Calculated properties

- amorphous In-Ga-Zn oxide (In:Ga:Zn = 1:4:1), O atom (bonded to 3 Ga; 2.84 Å from the defect) at an O vacancy holding two H (charge +2; as one H on metal and a hydroxyl; the missing O was bonded to 1 In, 1 Ga and 2 Zn; nearest metals Zn at 1.9 Å, Zn at 2.0 Å, Ga at 2.2 Å, In at 2.4 Å and Ga at 3.5 Å): LAK on r2SCAN geometries (remark: such values missed their lab check; a learned potential made the glass; the structure isn't a minimum in HSE06) quadrupole coupling C_Q of ¹⁷O 4.93 MHz
- a-In–Ga–Zn–O with cation ratio In:Ga:Zn = 3:1:1, O atom (neighbours Ga at 1.81 Å (which has 4 O), Zn at 1.99 Å (4 O), In at 2.17 Å (5 O); 2.47 Å from the defect) at an O vacancy (charge +2; the missing O was bonded to 2 In, 1 Ga and 1 Zn; nearest metals Zn at 2.3 Å, In at 2.5 Å, In at 2.7 Å, Ga at 2.9 Å and In at 3.1 Å): LAK on r2SCAN geometries (remark: such values missed their lab check; a learned potential made the glass) quadrupole coupling C_Q of ¹⁷O -3.87 MHz, field-gradient asymmetry η 0.69
- amorphous In-Zn-O with In:Zn = 1:2, O atom (bonded to 1 In and 4 Zn at 1.96 to 2.46 Å), quenched structure 3, no defects: HSE06 on r2SCAN geometries (remark: such values missed their lab check; a learned potential made the glass) quadrupole coupling C_Q of ¹⁷O 1.34 MHz
- amorphous Ga2O3, O atom (bonded to 4 Ga; to 3 Ga without the defect; 1.74 Å from the defect) at an O vacancy (charge +2; the missing O was bonded to 3 Ga; nearest metals Ga at 1.8 Å, Ga at 2.1 Å, Ga at 2.4 Å, Ga at 2.8 Å and Ga at 3.3 Å): r²SCAN (remark: such values missed their lab check; a learned potential made the glass; the structure isn't a minimum in HSE06; includes a lasting rearrangement of the glass) quadrupole coupling C_Q of ¹⁷O 3.28 MHz, field-gradient asymmetry η 0.69
- a-In–Ga–Zn–O with cation ratio In:Ga:Zn = 2:3:1, O atom (bonded to 3 Ga at 1.85 to 2.02 Å), quenched structure 8, no defects: HSE06 on r2SCAN geometries (remark: such values missed their lab check; a learned potential made the glass) quadrupole coupling C_Q of ¹⁷O 3.50 MHz
- amorphous In2O3, O atom (bonded to 4 In; 3.28 Å from the defect) at interstitial H (charge +1; as a hydroxyl; nearest metals In at 2.4 Å, In at 2.4 Å, In at 2.5 Å, In at 2.7 Å and In at 3.5 Å): r²SCAN (remark: such values missed their lab check; a learned potential made the glass; the structure isn't a minimum in HSE06) quadrupole coupling C_Q of ¹⁷O 2.03 MHz, field-gradient asymmetry η 0.77
- amorphous In-Zn oxide (In:Zn = 1:3), O atom (bonded to 1 In and 3 Zn; 3.58 Å from the defect) at an O vacancy with one H 3.4 Å away (charge -1; as H on metal; the missing O was bonded to 3 In and 1 Zn; the metals nearest to the vacant site are In at 1.7 Å, Zn at 2.0 Å, Zn at 2.2 Å, Zn at 2.7 Å and Zn at 3.0 Å): HSE06 on r2SCAN geometries (remark: such values missed their lab check; a learned potential made the glass; it may ionize in a larger cell; metals trap two of the electrons, and in HSE06 such forms are almost never as stable as charge +1; the sign means little, as η is near 1) quadrupole coupling C_Q of ¹⁷O 4.42 MHz
- amorphous In-Zn oxide (In:Zn = 1:1), O atom (bonded to 4 In; 2.84 Å from the defect) at an O vacancy holding one H (charge +1; as H on metal; the missing O was bonded to 2 In and 2 Zn; nearest metals Zn at 1.9 Å, In at 2.1 Å, Zn at 2.6 Å, In at 3.0 Å and In at 3.6 Å): HSE06 on r2SCAN geometries (remark: such values missed their lab check; a learned potential made the glass) quadrupole coupling C_Q of ¹⁷O 1.58 MHz
- a-In–Ga–Zn–O with cation ratio In:Ga:Zn = 2:1:3, O atom (bonded to 2 In, 1 Ga and 1 Zn; 3.06 Å from the defect) at interstitial H (charge -1; as H on metal; nearest metals In at 1.9 Å, In at 2.0 Å, In at 3.0 Å, Zn at 3.5 Å and Zn at 3.6 Å): HSE06 on r2SCAN geometries (remark: such values missed their lab check; a learned potential made the glass; usually not the lowest form at this charge; includes a lasting rearrangement of the glass) quadrupole coupling C_Q of ¹⁷O -2.67 MHz
- a-In–Ga–Zn–O with cation ratio In:Ga:Zn = 1:1:4, O atom (bonded to 1 In, 1 Ga and 1 Zn; 3.84 Å from the defect) at interstitial H (charge -1; as H on metal; nearest metals Zn at 1.6 Å, Zn at 1.8 Å, Zn at 2.7 Å, Zn at 3.0 Å and Ga at 3.1 Å): LAK on r2SCAN geometries (remark: such values missed their lab check; a learned potential made the glass; usually not the lowest form at this charge) quadrupole coupling C_Q of ¹⁷O 3.85 MHz
- amorphous In-Ga oxide (In:Ga = 2:1), O atom (bonded to 4 In; 3.03 Å from the defect) at interstitial H (charge -1; as a hydroxyl; nearest metals Ga at 2.4 Å, In at 2.5 Å, In at 2.6 Å, In at 2.6 Å and In at 2.9 Å): HSE06 on r2SCAN geometries (remark: such values missed their lab check; a learned potential made the glass; it may ionize in a larger cell; metals trap two of the electrons, and in HSE06 such forms are almost never as stable as charge +1) quadrupole coupling C_Q of ¹⁷O 1.91 MHz
- amorphous In-Ga-O with In:Ga = 1:5, O atom (bonded to 3 Ga; 3.56 Å from the defect) at an O vacancy with one H 2.9 Å away (charge -1; as H on metal; the missing O was bonded to 4 Ga; the metals nearest to the vacant site are Ga at 1.4 Å, Ga at 1.5 Å, Ga at 2.4 Å, Ga at 3.5 Å and Ga at 3.8 Å): r²SCAN (remark: such values missed their lab check; a learned potential made the glass; metals trap two of the electrons, and in HSE06 such forms are almost never as stable as charge +1) quadrupole coupling C_Q of ¹⁷O 3.23 MHz, field-gradient asymmetry η 0.88
- amorphous In-Ga-O with In:Ga = 1:2, O atom (bonded to 1 In and 3 Ga; 2.88 Å from the defect) at an O vacancy (charge 0; the missing O was bonded to 2 In and 1 Ga; nearest metals In at 1.6 Å, Ga at 1.8 Å, In at 2.7 Å, Ga at 3.0 Å and Ga at 3.3 Å): r²SCAN (remark: such values missed their lab check; a learned potential made the glass) quadrupole coupling C_Q of ¹⁷O 2.31 MHz, field-gradient asymmetry η 0.66
- a-In–Ga–Zn–O with cation ratio In:Ga:Zn = 3:2:1, O atom (bonded to 1 In and 2 Ga at 1.79 to 2.12 Å) (the higher in coupling of 2 such), quenched structure 4, no defects: r²SCAN (remark: such values missed their lab check; a learned potential made the glass) quadrupole coupling C_Q of ¹⁷O 6.46 MHz, field-gradient asymmetry η 0.21
- amorphous Ga-Zn oxide (Ga:Zn = 1:1), O atom (bonded to 1 Ga and 3 Zn; 2.99 Å from the defect) at interstitial H (charge -1; as H on metal; nearest metals Zn at 1.6 Å, Zn at 1.8 Å, Ga at 3.1 Å, Ga at 3.2 Å and Zn at 3.3 Å): LAK on r2SCAN geometries (remark: such values missed their lab check; a learned potential made the glass; usually not the lowest form at this charge) quadrupole coupling C_Q of ¹⁷O 2.24 MHz
- amorphous In-Ga-Zn oxide (In:Ga:Zn = 2:1:2), O atom (bonded to 2 In and 2 Zn at 1.99 to 2.21 Å), defect-free, quenched sample 5: HSE06 on r2SCAN geometries (remark: such values missed their lab check; a learned potential made the glass) quadrupole coupling C_Q of ¹⁷O 2.46 MHz